First-principles data

Calculations on YBi15O24 [Pm] with r2SCAN yield a mean Bader effective charge QB of Y of 2.23 e, a mean Bader effective charge QB of Bi of 1.87 e and a mean Bader effective charge QB of O of -1.26 e. With r2SCAN+U, we obtain for Ag2F6Mn [No. 136] a mean Bader effective charge QB of Ag of 0.89 e, a mean Bader effective charge QB of Mn of 2.23 e and a mean Bader effective charge QB of F of -0.67 e. With r2SCAN, we obtain for Ge2La3NiSn3 [No. 189] a mean Bader effective charge QB of La of 1.39 e, a mean Bader effective charge QB of Ni of -0.54 e, a mean Bader effective charge QB of Sn of -0.41 e and a mean Bader effective charge QB of Ge of -1.20 e. With r2SCAN, we obtain for V5Si3 [I4/mcm] a mean Bader effective charge QB of V of 0.76 e and a mean Bader effective charge QB of Si of -1.27 e. Calculations on AlHfPt3 [No. 12] with r2SCAN yield a mean Bader effective charge QB of Hf of 1.94 e, a mean Bader effective charge QB of Pt of -1.31 e and a mean Bader effective charge QB of Al of 1.98 e. With r2SCAN, we obtain for CsLiTiF6 [Pbcn] a mean Bader effective charge QB of Cs of 0.95 e, a mean Bader effective charge QB of Li of 0.92 e, a mean Bader effective charge QB of Ti of 2.54 e and a mean Bader effective charge QB of F of -0.74 e. Calculations on Ba3Br2O5W [No. 63] with r2SCAN yield a mean Bader effective charge QB of Ba of 1.60 e, a mean Bader effective charge QB of W of 2.98 e, a mean Bader effective charge QB of O of -1.24 e and a mean Bader effective charge QB of Br of -0.79 e. With r2SCAN, we obtain for Sc6CP3 [P21/c] a mean Bader effective charge QB of Sc of 1.51 e, a mean Bader effective charge QB of C of -2.50 e and a mean Bader effective charge QB of P of -2.19 e. With r2SCAN+rVV10, we obtain for La6S5 [No. 12] a mean Bader effective charge QB of La of 1.38 e and a mean Bader effective charge QB of S of -1.61 e. With r2SCAN+rVV10, we obtain for S4Tl4Zr [No. 2] a mean Bader effective charge QB of Tl of 0.55 e, a mean Bader effective charge QB of Zr of 2.19 e and a mean Bader effective charge QB of S of -1.10 e. With r2SCAN, we obtain for K2MgH4 [I4/mmm] a mean Bader effective charge QB of K of 0.79 e, a mean Bader effective charge QB of Mg of 1.65 e and a mean Bader effective charge QB of H of -0.81 e. With r2SCAN, we obtain for MgIr2Al [P4/mmm] a mean Bader effective charge QB of Mg of 1.63 e, a mean Bader effective charge QB of Ir of -1.91 e and a mean Bader effective charge QB of Al of 2.19 e. With r2SCAN, we obtain for Pt3SiV12 [No. 47] a mean Bader effective charge QB of V of 0.70 e, a mean Bader effective charge QB of Pt of -2.30 e and a mean Bader effective charge QB of Si of -1.48 e. Calculations on Y6C2Bi3 [I4/mmm] with r2SCAN+rVV10 yield a mean Bader effective charge QB of Y of 1.67 e, a mean Bader effective charge QB of C of -2.21 e and a mean Bader effective charge QB of Bi of -1.87 e. Calculations on Au3Cl4Cs8 [No. 12] with r2SCAN+rVV10 yield a mean Bader effective charge QB of Cs of 0.78 e, a mean Bader effective charge QB of Au of -0.82 e and a mean Bader effective charge QB of Cl of -0.86 e. With r2SCAN, we obtain for Ge5Pt5Ta4 [No. 82] a mean Bader effective charge QB of Ta of 1.67 e, a mean Bader effective charge QB of Pt of -1.48 e and a mean Bader effective charge QB of Ge of 0.15 e. With r2SCAN, we obtain for CaCd4Mg [No. 12] a mean Bader effective charge QB of Ca of 1.36 e, a mean Bader effective charge QB of Mg of 1.40 e and a mean Bader effective charge QB of Cd of -0.69 e. Calculations on CoScZnZr [No. 216] with r2SCAN yield a mean Bader effective charge QB of Sc of 1.47 e, a mean Bader effective charge QB of Zr of 1.22 e, a mean Bader effective charge QB of Co of -1.48 e and a mean Bader effective charge QB of Zn of -1.21 e. Calculations on Bi4HfSc3 [No. 65] with r2SCAN+rVV10 yield a mean Bader effective charge QB of Sc of 1.53 e, a mean Bader effective charge QB of Hf of 1.54 e and a mean Bader effective charge QB of Bi of -1.53 e. With r2SCAN, we obtain for GdLi8O6 [No. 148] a mean Bader effective charge QB of Li of 0.88 e, a mean Bader effective charge QB of Gd of 2.08 e and a mean Bader effective charge QB of O of -1.52 e. With r2SCAN, we obtain for AgF3Mg [No. 62] a mean Bader effective charge QB of Ag of 0.79 e, a mean Bader effective charge QB of Mg of 1.79 e and a mean Bader effective charge QB of F of -0.86 e. With r2SCAN, we obtain for FeCoSi2 [Cm] a mean Bader effective charge QB of Fe of -0.38 e, a mean Bader effective charge QB of Co of -0.51 e and a mean Bader effective charge QB of Si of 0.45 e. Calculations on GdNiO3 [No. 167] with r2SCAN+U yield a mean Bader effective charge QB of Gd of 2.17 e, a mean Bader effective charge QB of Ni of 1.44 e and a mean Bader effective charge QB of O of -1.20 e. With r2SCAN+rVV10, we obtain for C14H14CuN4O6 [No. 2] a mean Bader effective charge QB of Cu of 1.29 e, a mean Bader effective charge QB of C of 0.72 e, a mean Bader effective charge QB of O of -1.19 e, a mean Bader effective charge QB of N of -1.30 e and a mean Bader effective charge QB of H of 0.07 e. With r2SCAN+U, we obtain for Ba2ClCo4O7 [No. 2] a mean Bader effective charge QB of Ba of 1.59 e, a mean Bader effective charge QB of Co of 1.48 e, a mean Bader effective charge QB of Cl of -0.85 e and a mean Bader effective charge QB of O of -1.18 e. With r2SCAN, we obtain for Cu4Dy4K2Se9 [No. 12] a mean Bader effective charge QB of K of 0.82 e, a mean Bader effective charge QB of Dy of 1.87 e, a mean Bader effective charge QB of Cu of 0.34 e and a mean Bader effective charge QB of Se of -1.16 e. With r2SCAN, we obtain for AgBa2Sn2Zn [No. 187] a mean Bader effective charge QB of Ba of 1.30 e, a mean Bader effective charge QB of Ag of -0.62 e, a mean Bader effective charge QB of Zn of -0.22 e and a mean Bader effective charge QB of Sn of -0.88 e. Calculations on O7Tl2W2 [No. 14] with r2SCAN yield a mean Bader effective charge QB of Tl of 0.84 e, a mean Bader effective charge QB of W of 3.09 e and a mean Bader effective charge QB of O of -1.12 e. Calculations on As2NiZr2 [No. 194] with r2SCAN yield a mean Bader effective charge QB of Zr of 1.64 e, a mean Bader effective charge QB of Ni of -0.50 e and a mean Bader effective charge QB of As of -1.39 e. With r2SCAN+rVV10, we obtain for RbAgScCl5 [C2/c] a mean Bader effective charge QB of Rb of 0.88 e, a mean Bader effective charge QB of Ag of 0.61 e, a mean Bader effective charge QB of Sc of 2.02 e and a mean Bader effective charge QB of Cl of -0.70 e. With r2SCAN, we obtain for Al3Mo2V4 [No. 12] a mean Bader effective charge QB of V of 0.25 e, a mean Bader effective charge QB of Mo of -1.12 e and a mean Bader effective charge QB of Al of 0.41 e. With r2SCAN+rVV10, we obtain for C9H9BrN2O4 [No. 2] a mean Bader effective charge QB of C of 0.55 e, a mean Bader effective charge QB of H of 0.32 e, a mean Bader effective charge QB of O of -1.25 e, a mean Bader effective charge QB of N of -1.35 e and a mean Bader effective charge QB of Br of -0.05 e.